1. MnRu3 (space group Imm2): r2SCAN magnetic moment 0.00 μB/atom
2. rhombohedral LaFe3 (space group R-3m): r2SCAN magnetic moment 1.72 μB/atom
3. InTiSnCl6 (space group C2): r²SCAN+U+rVV10 magnetic moment 0.11 μB/atom
4. orthorhombic MnCr2TeO8 (space group Cmmm): r²SCAN+U magnetic moment 0.00 μB/atom